Calculated properties

GGA-PBEsol predicts that Hg3Be2Se4Te (Imm2) has a V/N of 24.1 Å³ per atom.
GGA-PBEsol predicts that Pt5CuZn4 (P4/mmm) has a V/N of 13.8 Å³ per atom.